{"formula": "anatase titanium(IV) oxide", "sg": "I4₁/amd, tetragonal", "case": "titanium-site tin, charge 0, atom: Ti with 6 O at 1.90 to 2.01 Å, 3.8 Å from the defect", "xc": "r²SCAN ΔSCF", "remark": "such values missed their lab check, which had only other elements", "E_B(Ti 2p) − E_B(Ti 2p, perfect crystal) [eV]": -0.03, "initial-state Ti 2p binding-energy shift with respect to the pristine crystal [eV]": -0.05, "final-state contribution to the Ti 2p core-level shift relative to the perfect crystal [eV]": 0.02}
{"formula": "TiN(001)/a-ZrO₂/TiN(001) (+5.2 O/nm²)", "case": "Ti atom (bonded to 2 O at 1.86 to 2.00 Å and 5 N at 2.10 to 2.42 Å; bonded to the added O; in the electrode's outer plane) at interstitial O (1.9 Å into the amorphous ZrO2 from the electrode's outer plane) in a stack", "xc": "PBEsol ΔSCF on r²SCAN geometries", "remark": "atoms' shifts narrowly missed their lab check; one small model of the interface; includes a wider rearrangement of the stack", "ΔBE (Ti 2p, same atom, with defect minus without) [eV]": 0.25, "ΔE_B^initial(Ti 2p) vs. the same atom without the defect [eV]": 0.31, "screening part of the defect-induced Ti 2p core-level shift (same atom, with vs. without the defect) [eV]": -0.06}
{"formula": "TiN(001)/a-HfO₂/TiN(001) (+5.2 O/nm²)", "case": "Ti atom (bonded to 5 N at 1.93 to 2.12 Å; 2.4 Å from the defect's centre; 0.3 Å into the electrode from the electrode's outer plane) at an O vacancy (2.1 Å into the amorphous HfO2 from the electrode's outer plane) in a stack", "xc": "PBEsol ΔSCF on r²SCAN geometries", "remark": "atoms' shifts narrowly missed their lab check; one small model of the interface; the stack has a lower, rebuilt form", "ΔBE (Ti 2p, same atom, with defect minus without) [eV]": -0.51, "ΔE_B^initial(Ti 2p) vs. the same atom without the defect [eV]": -0.05, "screening part of the defect-induced Ti 2p core-level shift (same atom, with vs. without the defect) [eV]": -0.46}
{"formula": "TiN(111)/o-Hf₀.₅Zr₀.₅O₂/TiN(111) capacitor", "case": "Ti atom (bonded to 5 N at 2.07 to 2.14 Å; 2.2 Å from the defect's centre; 2.3 Å into the electrode from the electrode's outer plane that the polarization points away from) at an N vacancy (3.5 Å into the electrode from the electrode's outer plane that the polarization points towards) in a stack", "xc": "r²SCAN ΔSCF", "remark": "atoms' shifts narrowly missed their lab check; one small model of the interface; the stack's own moments are left out", "ΔBE (Ti 2p, same atom, with defect minus without) [eV]": -0.29}